Crystal, Symmetry, System, Functional, Result
Mo2Si, I4/mcm, "neutral Mo vacancy (V_Mo), 24-atom cell", DFT-PBEsol, DOS within ~0.4 eV of E_F 0.715 states/eV per atom
In2Al2NAs3, Amm2, "neutral Al vacancy, 32-atom cell", DFT (LDA), DOS within ~0.4 eV of E_F 0.320 states/eV per atom
B2 CoGa, Pm-3m, "Ta substituting for Co, 1 in 16", DFT-PBEsol, DOS within ~0.4 eV of E_F 0.651 states/eV per atom; spin polarization ratio near the Fermi energy 8.34 %; total magnetic moment per cell 4.684 Bohr magnetons; maximum local spin moment 0.427 Bohr magnetons
Ti2AlO, P63/mmc, -, rSCAN, DOS within ~0.4 eV of E_F 0.582 states/eV per atom